r²SCAN run on orthorhombic ZrWCoB6 [Pmma] finished: shear modulus = 186 GPa, Young's modulus = 458 GPa